Calculated properties

- LaNaSSe (No. 12): DFT-HSE06 (remark: doubtful: it includes the strain energy of another functional's geometry) energy of mixing from NaLaSe2 and NaLaS2 in the R-3m structure 6.009 meV/atom
- La<sub>2</sub>Na<sub>2</sub>SSe<sub>3</sub> (No. 8): r²SCAN0 (remark: doubtful: it includes the strain energy of another functional's geometry) energy of mixing from NaLaSe2 and NaLaS2 in the R-3m structure 3.547 meV/atom